* Nb2RuSi2 [No. 12]: DFT-r2SCAN energy of formation -0.66 eV/atom
* ordered Sr0.5Ca0.5Ge2 [No. 216]: r²SCAN shifted to the HSE06 gap (remark: The value of refractive_index_at_long_wavelengths lies beyond what a crystal can have, so it's doubtful) direct absorption at 589 nm 95 per μm, efficiency of an ideal solar cell 0.5 μm thick by direct absorption 3.8 %
* ThRu3B2 [No. 191]: DFT-r2SCAN interband ε2 (3 eV) 18, interband ε2 (5 eV) 10
* Mg3Pt12Si [No. 123]: DFT-r2SCAN mean Bader basin volume (Mg) 4.9 Å³, mean Bader basin volume (Pt) 17.9 Å³, mean Bader basin volume (Si) 10.4 Å³
* Ti4Mn3Ru [No. 123]: DFT-r2SCAN (remark: metallic, and in good metals electrons carry most of the heat) bulk over shear modulus 1.61, longitudinal sound speed 5.66 km/s, transverse sound speed 3.30 km/s, mean sound speed 3.66 km/s, Debye temperature 452 K, minimum lattice thermal conductivity 1.2 W/(m K)
* Li3CuU2S6 [No. 2]: DFT-r2SCAN site moments (Cu) -0.03 μB
* LaAgZn11 [No. 12]: DFT-r2SCAN absorption of a small sphere in water (400 to 700 nm) 11 μm²/μm³, absorption of a small sphere in water (700 to 1350 nm) 3.3 μm²/μm³
* Ba4O3F [Pm-3m]: DFT-r2SCAN unscreened plasma energy of free electrons 3.45 eV, lowest plasmon 1.94 eV, width of clear window above plasmon 2.34 eV, sunlight absorbed by an opaque piece 54 %, daylight through a 10 nm film 98 %, mean interband ε2 from 800 to 2500 nm 1.6